Within r2SCAN-L, LaRuCoB2 in I-4m2 is found to have an electronic DOS in a window of about ±0.4 eV centered on the Fermi energy of 0.465 states/eV per atom.